Simulation summary

gaseous CClBrI2, name: bromochlorodiiodomethane | binary-encounter-Bethe (BEB) theory on G0W0 levels//ωB97X-D3(BJ) (remark: not checked against measurements) | total electron-impact ionization cross section at 70 eV 20.2 Å² | total electron-impact ionization cross section at 100 eV 18.7 Å² | total electron-impact ionization cross section at 200 eV 13.9 Å² | total electron-impact ionization cross section at 500 eV 7.68 Å² | total electron-impact ionization cross section at 1000 eV 4.55 Å²
unsupported (001) nanosheet comprising 6 cationic layers of t-HfO₂ (P42/nmc), indexed on a 3.6 × 3.6 × 5.2 Å cell, with 1 HCl taken up on each face per 25 Å² cell | one-shot HSE06 on r2SCAN+rVV10 orbitals and geometries (remark: not checked against measurements; the film left that phase as it relaxed, and what it became depends on the search) | excess energy per surface area (mean of both faces, relative to the crystal and free HCl at 0 K) 0.053 J/m²
carbon atom adsorbed on the Ni/Si termination of NiSi(010), axes b < a < c, 1.7 C atoms/nm², most stable site | r2SCAN+rVV10 on rescaled rev-vdW-DF2 geometries (remark: the same calculation in rev-vdW-DF2 missed its lab check on pure metals) | adsorption energy (C taken from gaseous CH4 minus 2 H2, negative if exothermic) 1.83 eV
MgAl2O4 spinel in Fd-3m, interstitial Ag | r2SCAN with HSE06 band edges (remark: a lower state may be missing; such peaks were too low in GaN) | emission peak if radiative (electron capture at charge +2) 4.36 eV
indium zinc oxide (amorphous, 5 In per 1 Zn), O atom (bonded to 4 In; 3.38 Å from the defect) (the lower in coupling of 2 such) at interstitial H (charge +1; as a hydroxyl; nearest metals Zn at 2.4 Å, In at 2.6 Å, In at 2.7 Å, In at 3.0 Å and In at 3.1 Å) | r2SCAN (remark: such values missed their lab check; a learned potential made the glass) | quadrupole coupling C_Q of ¹⁷O -2.55 MHz | field-gradient asymmetry η 0.21
amorphous In2O3, O atom (bonded to 4 In; 2.62 Å from the defect) at an O vacancy holding one H (charge +1; as H on metal; the missing O was bonded to 4 In; nearest metals In at 2.3 Å, In at 2.4 Å, In at 2.5 Å, In at 2.5 Å and In at 3.0 Å) | LAK on r2SCAN geometries (remark: such values missed their lab check; a learned potential made the glass) | quadrupole coupling C_Q of ¹⁷O 2.29 MHz
hydroxylated α-Al₂O₃(0001) with 15.3 bridging OH per nm², reaction O-TiCl3* + H2O → O-TiCl2(OH)* + HCl (co-reactant's ligand exchange; following O-H* + TiCl4 → O-TiCl3* + HCl; the grafted Ti is bonded to one O and two OH of the surface), 1.37 nm² cell | HSE06-D3(BJ)//r2SCAN+rVV10 (remark: r2SCAN+rVV10 missed its lab check on barriers) | activation barrier (from the adsorbed state) 0.90 eV | transition-state energy (relative to the separated reactants) 0.15 eV | reverse barrier (from the adsorbed products) 0.47 eV | overall barrier (largest rise from any state to a later one, desorption included) 1.04 eV
monoclinic O₂Zr in P2₁/c, monoclinic, carbon-chlorine pair (C_O–Cl_O), charge -2, spin 1/2, on the O site with 4 Zr at a mean 2.21 Å and the O site with 3 Zr at a mean 2.09 Å, about C1 symmetry, nucleus: Zr with 7 O at 2.06 to 2.29 Å, 5.55 Å from the atom with the most spin | PBEsol on HSE06 geometries | net spin on the atom (in its Voronoi cell) 0.008 electrons
Si–N bond cleavage in Si(CH₃)₃-NHSiH₃ (SiCN cluster model) by two HF molecules in aqueous solution, 3 further explicit waters, etchant at 1 mol/L, its parts already together, associative path | ωB97M-V/SMD//B3LYP-D4 (remark: this method missed its lab check; ωB97M-V's Si-N barriers are far below those from measured etch rates) | Gibbs energy barrier at 25 °C (largest rise from the reactants or any minimum reached first) 31.6 kJ/mol | log10 of the Eyring rate per bond in s⁻¹ (25 °C, 1 mol/L of preassociated etchant) 7.3
reaction Ir(CH2CHCHCH2)(Cp)* → Ir(CH2CHCHCH)(Cp)* + H* on Ir(100) | harmonic transition-state theory on r2SCAN+rVV10//rev-vdW-DF2 (remark: the same calculation in rev-vdW-DF2 missed its lab check on barriers) | log10 of the forward rate constant in s⁻¹ (200 °C) -2.6 | log10 of the forward rate constant in s⁻¹ (300 °C) 0.2 | log10 of the forward rate constant in s⁻¹ (400 °C) 2.1 | log10 of the backward rate constant in s⁻¹ (300 °C, per site at unit coverages) -35.8 | log10 of the reaction probability per collision from the gas (300 °C) -0.6
a-InGaZnO (In:Ga:Zn = 3:2:1), Zn atom (bonded to 4 O; to 5 O without the defect; 3.46 Å from the defect) at an O vacancy holding one H (charge -1; as H on metal; the missing O was bonded to 1 In, 1 Ga and 2 Zn; nearest metals Ga at 1.8 Å, Zn at 2.1 Å, In at 2.4 Å, Zn at 2.7 Å and Ga at 3.2 Å) | LAK on r2SCAN geometries (remark: such values missed their lab check; a learned potential made the glass; it may ionize in a larger cell; metals trap two of the electrons, and in HSE06 such forms are almost never as stable as charge +1) | quadrupole coupling C_Q of ⁶⁷Zn 26.3 MHz
a-InGaZnO (In:Ga:Zn = 2:1:3), O atom (bonded to 2 In, 1 Ga and 1 Zn; 3.15 Å from the defect) at an O vacancy (charge +2; the missing O was bonded to 1 In, 1 Ga and 2 Zn; nearest metals Zn at 2.2 Å, Ga at 2.3 Å, Zn at 2.4 Å, In at 2.6 Å and Zn at 3.4 Å) | HSE06 on r2SCAN geometries (remark: such values missed their lab check; a learned potential made the glass) | quadrupole coupling C_Q of ¹⁷O 2.76 MHz
Si–O bond scission in aqueous SiH₂(GeH₃)-OH, a molecular model of SiGe, by H2O with the aid of H₃PO₄, 3 further explicit waters, etchant at 1 mol/L, associative path | LC-ωPBE-D3(BJ)/SMD//B3LYP-D4 (remark: this method missed its lab check) | Gibbs energy of the reactant complex relative to the separated reactants (25 °C) 17.7 kJ/mol | Gibbs energy of the intermediate relative to the separated reactants (adduct, 25 °C) 56.1 kJ/mol | Gibbs energy of the product complex relative to the separated reactants (25 °C) 16.9 kJ/mol
Al₃Hf in I4/mmm, tetragonal, free-standing (112) slab, 3.05 nm thick,, D022 structure, 13 atomic layers, 300 K, current along [1-10] | PBEsol + non-self-consistent spin-orbit coupling on rescaled r2SCAN geometries (remark: not checked against measurements) | ballistic conductance per width 11.3 G₀/nm | ballistic conductance per cross-sectional area 0.288 ×10¹⁵ S/m² | ratio to the bulk's ballistic conductance per area 0.631 | ratio to the bulk's conductivity (at the same constant relaxation time) 0.398
gallium zinc oxide (amorphous, 1 Ga per 2 Zn), Ga atom (bonded to 4 O; 3.72 Å from the defect) at an O vacancy with one H 2.1 Å away (charge +1; as H on metal; the missing O was bonded to 3 Ga; the metals nearest to the vacant site are Ga at 1.9 Å, Ga at 2.2 Å, Ga at 2.4 Å, Zn at 2.6 Å and Zn at 2.7 Å) | HSE06 on r2SCAN geometries (remark: such values missed their lab check; a learned potential made the glass; the sign means little, as η is near 1) | quadrupole coupling C_Q of ⁷¹Ga -13.3 MHz
gaseous CuCp(PF3), name: (cyclopentadienyl)(trifluorophosphine)copper | binary-encounter-Bethe (BEB) theory on G0W0 levels//ωB97X-D3(BJ) (remark: not checked against measurements) | total electron-impact ionization cross section at 10 eV 0.587 Å² | total electron-impact ionization cross section at 12 eV 1.35 Å² | total electron-impact ionization cross section at 15 eV 2.99 Å² | total electron-impact ionization cross section at 20 eV 6.38 Å² | total electron-impact ionization cross section at 30 eV 12.5 Å² | total electron-impact ionization cross section at 50 eV 18.4 Å²